* (100)-oriented HfVGe surface [#129], 3.7 Å thick film: r2SCAN+SOC (remark: doubtful: it includes the strain energy of another functional's geometry) E_surf 2.48 J/m^2
* (101̄0)-oriented La₃PdGa₃Ge₂ surface [#189], 6.3 Å thick film: PBEsol E_surf 0.99 J/m^2
* (010)-oriented Sc₂HfPd₃Ge₃ surface [#38], 11.6 Å thick film: PET-OMat-S (machine-learned potential) E_surf 1.52 J/m^2
* (112̄0)-oriented AlGeO₃ surface [#162], 7.3 Å thick film: r2SCAN+D3(BJ)-ATM E_surf 1.73 J/m^2
* (001)-oriented MgRuO₄ surface [#13], 10.1 Å thick film: PBEsol E_surf 1.18 J/m^2
* (010)-oriented ordered Hf₀.₅Zr₁.₅N surface [#38], 7.6 Å thick film: HSEsol (remark: doubtful: it includes the strain energy of another functional's geometry) E_surf 2.38 J/m^2
* (110)-oriented BaSrPt surface [#216], 5.3 Å thick film: r²SCAN E_surf 0.48 J/m^2
* (112̄0)-oriented V₂AlN surface [#194], 7.1 Å thick film: r2SCAN+D3(BJ) E_surf 2.94 J/m^2
* (100)-oriented CaPd₂GaGe surface [#129], 6.2 Å thick film: HSE06 (remark: doubtful: it includes the strain energy of another functional's geometry) E_surf 1.01 J/m^2
* RbGaPH [P3m1], (11-20) surface, 3.9 Å film: LDA (remark: doubtful: it includes the strain energy of another functional's geometry) E_surf 0.52 J/m^2
* (100)-oriented Pt₄Ni₅ surface [#139], 3.9 Å thick film: SevenNet-0 (machine-learned potential) E_surf 2.17 J/m^2
* ScPbIO6 [P312], (11-20) surface, 8.1 Å film: PBEsol E_surf 0.99 J/m^2
* LuPb2 [I4/mmm], (100) surface, 9.6 Å film: SevenNet-0 (machine-learned potential) E_surf 0.44 J/m^2
* (110)-oriented Zr₂Co₂Sn surface [#65], 7.4 Å thick film: r²SCAN E_surf 1.85 J/m^2
* (110)-oriented Hf₂TiNi surface [#123], 11.0 Å thick film: HSE06 (remark: doubtful: it includes the strain energy of another functional's geometry) E_surf 1.71 J/m^2
* Sc3ZnN [R-3c], (10-10) surface, 3.5 Å film: r²SCAN E_surf 1.63 J/m^2